Simulation summary

With r²SCAN, we obtain for Ta15C14 (space group Immm) a ρ_calc of 14.46 g/cm^3, a ΔE vs. competing phases of 11 meV atom⁻¹, an E_coh per atom of 8.48 eV per atom and a Fermi-level density of states of 0.31 per eV per atom.
With HSE06, we obtain for Mo3 O12 Sc2 (space group P-42_1m, no. 113) a calculated band gap of 4.64 eV.
With r²SCAN, we obtain for HfTi5Bi2 (space group P4/mmm) a ρ_calc of 8.87 g/cm^3, a ΔE vs. competing phases of 71 meV atom⁻¹, an E_coh per atom of 4.41 eV per atom and a Fermi-level density of states of 0.80 per eV per atom.
Calculations on a (1-32)-oriented Ga5 Hf1 N7 Zn1 surface (space group P1, no. 1) with r²SCAN yield a surface energy γ of 1.87 J/m2.
With PBEsol, we obtain for Al6 Ca4 O13 (space group I-43m, no. 217) an enthalpy of formation of -3.05 eV per atom.
With RPA on RPBE's orbitals, for r2SCAN's lowest face, we obtain for AlSbO4 (space group Cmmm) a γ_RPA of 0.82 J/m2.
Calculations on the (101) surface of ScNiAl (space group Pnma) (no spin) with r²SCAN yield a surface energy γ of 1.59 J/m2.
With r²SCAN, we obtain for MnIr2 (space group Cm) a largest atomic magnetic moment of 3.70 μ_B, a spontaneous magnetization of 0.00 T, a modulus of the electron spin polarization P(EF) of 0.00 % and an energy of the lowest non-ferromagnetic order relative to the ferromagnetic state of -328 meV per magnetic atom.
With r²SCAN, we obtain for Bi1 Li8 O12 Pb2 Tl1 (space group P2, no. 3) a mean atomic volume of 10.7 Å3/atom.
Calculations on F at an interstitial site in Al1 As1 Ge1 O6 (space group Pmn2_1, no. 31) with r2SCAN, against HSE06's band edges yield an EC − ED of 1.49 eV, a deepest defect level measured from the nearest band edge of 1.49 eV and an acceptor transition level relative to the valence band maximum of 1.93 eV.
With r²SCAN, we obtain for C14 HfAl2 (space group P6_3/mmc, no. 194) a mean atomic volume of 17.1 Å3/atom.
With r2SCAN+rVV10, we obtain for O8 Sn1 Ti3 (space group P2, no. 3) a mean atomic volume of 10.6 Å3/atom.
Calculations on Ag1 Cu1 Pd2 (space group P6_3/mmc, no. 194) with r²SCAN yield a magnetic moment of 0.00 μB/atom.
Calculations on Zn19Sn(CN2)20 (space group P1) with r²SCAN yield an enthalpy of formation of -0.12 eV per atom.
Calculations on AlVSiO5 (space group Pnma) with HSE06 yield a mean atomic volume of 11.2 Å3/atom.
Calculations on a (10-10)-oriented Cu7 Ge1 surface (space group P-6m2, no. 187) with the study of adsorption in HSE06 (starting from r2SCAN's structures) yield a hydrogen adsorption energy calculated with the HSE06 hybrid functional of -0.21 eV, a sulfur adsorption energy calculated with the HSE06 hybrid functional of -1.20 eV and a ΔΔE_ads(H − S) from HSE06 hybrid DFT of 0.99 eV.